Simulation summary

| formula | space group | case | method | remark | result |
|---|---|---|---|---|---|
| monoclinic Ga₃InAsPSb₂ | Cm, #8 | - | SevenNet-l3i5 (machine-learned potential) | - | heat of formation -0.22 eV per atom |
| InGaSSe | P-6m2 | - | PBE+D3(BJ) | - | a-axis length 3.808 Å; lattice parameter c 15.99 Å |
| Ti2SeS | Imm2 | Nb substituting for Ti, 1 in 16 | PBE | - | a-axis length 3.350 Å; lattice constant b 6.629 Å; lattice parameter c 5.805 Å; average distance from the dopant site to its 6 nearest neighbors 2.572 Å; change in cell volume per atom 0.281 % |
| SiSe2 | I-42d | (110) surface, 8.0 Å film | PBE+D3 | - | electron affinity χ 4.20 eV |
| vanadium selenide VSe₂ | - | free-standing 2D crystal | rSCAN | - | work function 5.16 eV |
| tetragonal titanium niobium nitride Ti₂NbN₃(001) surface | I4/mmm, #139 | 6.4 Å thick film | LDA (VWN) | - | DOS within ~0.2 eV of EF 0.366 states/eV per atom |
| trigonal aluminum gallium nitride Al₅GaN₆(101̄0) surface | P31m, #157 | 4.7 Å thick film | HSE06 | - | ionization potential (IP) 6.11 eV |
| tetragonal Cd₃F₂Br₄(100) surface | I4/mmm, #139 | 15.8 Å thick film | PBEsol | - | average nearest-neighbour interatomic distance 2.412 Å; vertical distance between the film's topmost and bottommost nuclei 16.00 Å; minimum atomic pair distance r_min 2.062 Å |
| tetragonal Zn₆Te₃S₂Se | P4̄m2, #115 | - | PBE0@PBE | - | calculated VBM–CBM gap 2.59 eV |
| tetragonal Ni₂SeTe | P4mm, #99 | - | PBE+D3(BJ) | - | DOS within ~0.2 eV of EF 0.908 states/eV per atom; Fermi-surface average of vF 3.612 10⁵ m/s; G_VRH 31.14 GPa; Hill-averaged Young's modulus 78.63 GPa; elastic constant C11 105.5 GPa; elastic constant C12 46.33 GPa |
| hexagonal In₂SeS | P6₃mc, #186 | - | PBE+D3(BJ) | without LO-TO splitting | top zone-centre optical mode 270 cm^-1 |
| triclinic GeSi₉C₂ | P1, #1 | neutral vacant C site (site 1 of 2), 24-atom simulation cell, with respect to the elemental phases | PET-MAD-S 1.6 (machine-learned potential) | - | E_form 0.86 eV |
| tetragonal sodium gallium selenide NaGaSe₂(101) surface | I4/mcm, #140 | 4.9 Å thick film | PBE | - | average nearest-neighbour interatomic distance 2.593 Å; vertical distance between the film's topmost and bottommost nuclei 3.790 Å; minimum atomic pair distance r_min 2.423 Å |
| cubic iron carbide Fe₄C | Pm3̄m, #221 | O atom occupying a C lattice site, 25% O doping | r2SCAN | - | DOS within ~0.4 eV of EF 0.720 states/eV per atom; spin polarization ratio near the Fermi energy -52.19 %; total spin magnetic moment of the cell 39.84 μ_B; maximum spin magnetic moment on a single atom 3.037 μ_B |
| SnCoO2 | R-3m | In substituting for Sn, 1 in 7 | PBE | - | DOS within ~0.4 eV of EF 0.267 states/eV per atom |
| hexagonal AlBNAs | P6̄m2, #187 | - | PBE+D3(BJ) | - | a-axis length 3.253 Å; lattice parameter c 6.517 Å; crystal density 3.523 g/cm³; average nearest-neighbour interatomic distance 1.878 Å; mean interatomic distance between aluminum and its 3 nearest neighbouring atoms 1.878 Å |